DFT results

Crystal; Space group; System; Method; Remark; Result
amorphous gallium zinc oxide with an atomic Ga:Zn ratio of 1:1; -; "11 O atoms (those within 4 Å of the defect) at an O vacancy (charge 0; the missing O was bonded to 2 Ga and 1 Zn; nearest metals Zn at 1.4 Å, Ga at 1.7 Å, Ga at 3.0 Å, Ga at 3.1 Å and Ga at 3.4 Å)"; r²SCAN; "not checked against measurements; a learned potential made the glass"; initial-state contribution to the mean oxygen 1s binding-energy shift from the same atoms in the absence of the defect -0.08 eV
Ni2Al3; P-3m1; interstitial helium diffusion, slowest axis ∥ [001]; RPBE + harmonic transition-state theory on rescaled r2SCAN geometries and vibrations; not checked against measurements; "common logarithm of the diffusion constant in m² s⁻¹ at 100 °C -56.1; common logarithm of the diffusion constant in m² s⁻¹ at 400 °C -33.2; common logarithm of the diffusion constant in m² s⁻¹ at 800 °C -22.6; diffusion Ea (local Arrhenius slope, 400 °C) 3.80 eV; common logarithm of the diffusion frequency factor D₀ in m²/s at 400 °C -4.7"